Formula	Space group	Theory	Lowest zone-center optical phonon frequency (negative if imaginary) [cm-1]
Ge2Bi2SeTe4	Cm	PBEsol	-33.08